Computed values

Q: What does r2SCAN+rVV10 give for the etch step *HfCl + HCl(g) → *HfCl-Cl + H (on 1 O) (HCl splitting its H-Cl bond; once the site has reacted with 1 HCl) on m-HfO2(001), clean surface (1.06 nm^2 surface supercell) (remark: the surface is metastable, as it has a lower form)?
A: The hafnium-chlorine distance in the transition-state geometry, for the bond that forms is 3.12 Å, the Cl-H separation at the saddle point (bond broken in the reaction) is 1.42 Å and the lower bound on the imaginary-mode wavenumber of the transition state is 226 cm^-1.

Task: estimate the r2SCAN+rVV10 result for the reaction HfCl4 → HfCl3* + Cl* (dissociative adsorption) on Cu(111) clean surface (periodic surface cell, 0.88 nm²).
Answer: TS bond length of the Hf–Cl bond that is cleaved 3.04 Å and lower bound on ν‡ (imaginary mode, absolute value) 39 cm^-1